r²SCAN on HSE06 geometries gives the C–Ti complex (C_O–Ti_Hf) in monoclinic HfO2 (charge +1, spin 1/2, on the O site with 3 Hf at a mean 2.08 Å, about C1 symmetry, nucleus: Ti with 1 C at 1.96 Å and 6 O at 1.99 to 2.23 Å, part of the defect, 1.96 Å from the atom with the most spin) (remark: this charge is never the stable one) a Voronoi spin population of the atom of 0.103 electrons.
DD-PBE0 on HSE06 geometries gives Si-site vanadium paired with H at an interstitial site in 4H-SiC (4H polytype, charge -1, spin 1/2, on the hexagonal site of Si, about Cs symmetry, nucleus: Si with 4 C at 1.84 to 1.89 Å, 3.13 Å from the atom with the most spin, mean of 2 alike) (remark: a mean over unlike nuclei or directions) a Voronoi spin population of the atom of 0.007 electrons.